Calculated properties

Sr2Hf3O8 (C2/m) / r²SCAN / C46 -1.6 GPa
potassium manganate (K2MnO4) (Pnma) / r2SCAN+U / C44 5.8 GPa / C55 18.2 GPa / C66 16.5 GPa
Zr(O2)(SO4) (Pnma) / r²SCAN / 4d-projected electron count per Zr site in the occupied bands 1.7 / mean energy of the filled zirconium 4d states measured from the valence band edge -5.41 eV / 3p-projected electron count per S site in the occupied bands 1.2 / mean energy of the filled sulfur 3p states measured from the valence band edge -7.95 eV / 2p-projected electron count per O site in the occupied bands 4.7 / mean energy of the filled oxygen 2p states measured from the valence band edge -4.39 eV
CaNi (R-3m) / r2SCAN+rVV10 / 3d-projected electron count per Ni site in the occupied bands 9.0 / DOS-weighted average of E − E_F over occupied Ni 3d states -1.90 eV
Y2AgS (Cmcm) / r²SCAN / reflectance at 450 nm 30 % / reflectance at 550 nm 55 % / reflectance at 633 nm 66 % / reflectance at 650 nm 67 %
Ba2Cu2NiF12 (P-1) / r2SCAN+U / C11 91.3 GPa / C12 49.4 GPa / C13 43.9 GPa / C22 121 GPa / C23 44.9 GPa / C33 75.9 GPa
BaIn3Bi4 (C2/m) / r2SCAN+rVV10 / width of the hyperbolic region 0.00 eV / mean imaginary dielectric constant ε₂ due to interband transitions at wavelengths of 800 to 2500 nm 52
Cs3La(AsO4)2 (P-3m1) / r²SCAN / 4s-projected electron count per As site in the occupied bands 0.5 / mean energy of the filled arsenic 4s states measured from the valence band edge -7.56 eV / 4p-projected electron count per As site in the occupied bands 1.2 / mean energy of the filled arsenic 4p states measured from the valence band edge -3.90 eV / 2p-projected electron count per O site in the occupied bands 5.0 / mean energy of the filled oxygen 2p states measured from the valence band edge -1.64 eV
Rh2CuSn2 (Pmma) / r²SCAN / D(E_F) with spin-orbit interaction 0.45 per eV per atom
Sr2YGaCr2O7 (Ima2) / r2SCAN+U / formation energy -2.8 eV/atom
Ni6AlGe (P4/mmm) / r²SCAN / bulk resistivity times mean free path along the axis where the product is largest 15.6 ×10⁻¹⁶ Ω m² / transport spin polarization P_t 0.0 %
La5Ag2Sn (I4/mcm) / r²SCAN / 5s-projected electron count per Sn site in the occupied bands 1.4 / DOS-weighted average of E − E_F over occupied Sn 5s states -7.13 eV / 5p-projected electron count per Sn site in the occupied bands 3.0 / DOS-weighted average of E − E_F over occupied Sn 5p states -1.80 eV
CuHgSBr (Pmma) / r²SCAN / E_g (r2SCAN, no SOC) 0.95 eV
Sr2EuMoO6 (P21/c) / r²SCAN / 5d-projected electron count per Eu site in the occupied bands 1.1 / DOS-weighted average of E − E_F over occupied Eu 5d states -4.81 eV / 4f-projected electron count per Eu site in the occupied bands 6.6 / DOS-weighted average of E − E_F over occupied Eu 4f states -0.41 eV / 4d-projected electron count per Mo site in the occupied bands 3.4 / DOS-weighted average of E − E_F over occupied Mo 4d states -6.24 eV
CsRbSnCl6 (P312) / r2SCAN+rVV10 / density of states effective mass for electrons 1.1 m_0 / effective density of states in the conduction band at room temperature 3.1e+19 per cm³ / energy difference between the first and second conduction bands 2.90 eV / valence-band hole effective mass 29 m_0 / density-of-states mass m_d* for holes 25 m_0 / effective density of states in the valence band at room temperature 3.1e+21 per cm³
Hf2Pt3Au3 (R32) / r²SCAN / shear modulus 52.3 GPa / tensile modulus 144 GPa / Poisson ratio 0.38 / crystal density 18.2 g/cc / inverse volume compressibility 200 GPa / universal anisotropic index 1.7
Rh5Pt7 (P-1) / r²SCAN / smallest rhodium–rhodium separation d_min 2.72 Å / smallest platinum–platinum separation d_min 2.73 Å / first-neighbor distance r(Rh–Pt) 2.73 Å
FeSO4 (Pnma) / r2SCAN+U shifted to the HSE06 gap / RI (long-wavelength limit) 1.70 / ε_∞ 2.89 / index of refraction at 589 nm 1.72 / optical birefringence (λ → ∞) 0.013 / birefringence Δn at 589 nm 0.013 / V-number 56
Ca4BiAsN (Cmcm) / r2SCAN+rVV10 / imaginary dielectric function ε_2 (interband only) at 0.5 eV 20 / imaginary dielectric function ε_2 (interband only) at 0.75 eV 11 / imaginary dielectric function ε_2 (interband only) at 1 eV 10 / imaginary dielectric function ε_2 (interband only) at 1.25 eV 5.6 / imaginary dielectric function ε_2 (interband only) at 1.5 eV 3.7 / imaginary dielectric function ε_2 (interband only) at 2 eV 0.18
Ag2PdSn (F-43m) / r²SCAN / smallest silver–silver separation d_min 2.84 Å / first-neighbor distance r(Ag–Pd) 2.84 Å / first-neighbor distance r(Pd–Sn) 2.84 Å
Au3InGa2 (P21/m) / r²SCAN / atomic volume 20 Å3/atom
BaPt2Ga (Pmmn) / r²SCAN / C11 146 GPa / C12 44.8 GPa / C13 41.3 GPa / C22 107 GPa / C23 50.5 GPa / C33 94.2 GPa
Nb2RhTe6 (C2/m) / r2SCAN+rVV10 / small-sphere absorption in water over the 400–700 nm range 13 μm²/μm³ / small-sphere absorption in water over the 700–1350 nm range 7.8 μm²/μm³
Y3SnS2 (P-3m1) / r²SCAN / computed E_g 0.0 eV